Calculated properties

We ran r²SCAN on MnN₂ (Pa3̄, No. 205) (nonmagnetic calculation) and found that its density is 5.68 g/cm³, its cohesive energy is 3.76 eV/atom and its states at Fermi level is 2.014 per eV per atom. We ran r²SCAN on YPt₄In (Cmmm, No. 65) and found that its bulk modulus is 173 GPa. When ScVN2 (Fd-3m) is calculated with r²SCAN, the largest atomic moment is 1.18 μB, the magnetisation is 0.00 T, the size of the spin polarisation at Fermi level is 0.00 % and the lead of parallel spins over the best other order is -111 meV per magnetic atom. We ran r²SCAN on Si₁₀B₁₁ (P1̄, No. 2) (nonmagnetic calculation) and found that its volume is 13.3 Å³/atom. We ran r²SCAN on Cr₂Nb₅O₄ (I4/mmm, No. 139) and found that its density is 7.66 g/cm³, its energy above competing phases is 46 meV/atom, its cohesive energy is 6.16 eV/atom and its states at Fermi level is 0.40 per eV per atom. We ran r2SCAN+U on CrMoF7 (P-1) and found that its energy of formation is -2.84 eV/atom. We ran r²SCAN on TlYbZnCl₇ (P1̄, No. 2) and found that its calculated band gap is 0.53 eV. We ran r²SCAN on Ca₄Zn₂NiO₂S₅ (C2/m, No. 12) (remark: the magnetic order is undecided) and found that its net moment is 0.00 μB/atom.